Simulation summary

The band of the Si-O stretch of OH bonded to Hf and Si (one mode per cell) at the reacting site after the step O-HfI3* + H2O → O-HfI2(OH)* + HI (earlier: HfI4 binds at O-H and loses I as HI) on (101)-oriented alpha-cristobalite SiO<sub>2</sub> with 4.9 Q3 Si-OH surface sites per nm² (1.6 nm² cell) was studied in PBEsol (remark: not checked against measurements; the product may have lower forms; less sure, as it couples to atoms that were held; rough, from few k-points), where its integrated IR absorption intensity per cell, summed over both in-plane polarisations equals 330 km/mol.

Within PBEsol, the band of the scissor of PH2 bonded to Ge (one mode per cell) at the reacting site after the step PH3(g) → PH2* + H* (at two bonded surface atoms (bare Ge and bare Ge)) on otherwise hydrogen-covered silicon (110) face (1.3 nm² cell) (remark: not checked against measurements; the product may have lower forms; rough, from few k-points) is found to have an integrated IR absorption intensity per cell, summed over both in-plane polarisations of 27 km/mol.

The band of the Ga-O stretch of OH bonded to Ga (mixed with the motion of the slab's own bonds; the higher in wavenumber of 2 such; one mode per cell) at the reacting site after the step O-H* + AlMe3 → O-AlMe2* + CH4 on a-InGaZnO<sub>4</sub> (6.9 OH/nm²) (1.2 nm² cell) was studied in rev-vdW-DF2 (remark: not checked against measurements; one small patch, and a learned potential made the glass; the product may have lower forms), where its I<sub>IR</sub> per cell (E ⊥ surface) equals 17 km/mol.

Within rev-vdW-DF2, the band of the antisymmetric Hf-O stretch of O bonded to three Hf (the highest in wavenumber of 3 such; one mode per cell) at the reacting site before the step O-H* + (O)2HfCl2* → (O)3HfCl* + HCl (earlier: HfCl4 binds at O-H and loses Cl as HCl, then the grafted group loses Cl as HCl to another O-H; one surface proton had also moved) on hydroxylated m-HfO<sub>2</sub>(001) (7.6 μ-OH per nm²) (1.1 nm² cell) (remark: not checked against measurements) is found to have an I<sub>IR</sub> per cell (E ⊥ surface) of 69 km/mol.

The band of the Ru-C stretch of C bonded to O and Ru (one mode per cell) at the reacting site after the step W(CO)6 → W(CO)5* + CO* on bare ruthenium (0001) substrate (1.0 nm² cell) was studied in r2SCAN+rVV10 (remark: not checked against measurements; the product may have lower forms), where its I<sub>IR</sub> per cell (E ⊥ surface) equals 0.3 km/mol.

The band of the rock of CH3 bonded to Si (the higher in wavenumber of 2 such; 2 modes per cell) at the reacting site after the step N-H* + SiMe3(NMe2) → N-SiMe2(NMe2)* + CH4 on β-Si<sub>3</sub>N<sub>4</sub>(0001) covered with NH<sub>2</sub> (6.0 nm⁻²) and NH (6.0 nm⁻²) (1.5 nm² cell) was studied in PBEsol (remark: not checked against measurements; the product may have lower forms; rough, from few k-points), where its integrated IR absorption intensity per cell, summed over both in-plane polarisations equals 250 km/mol.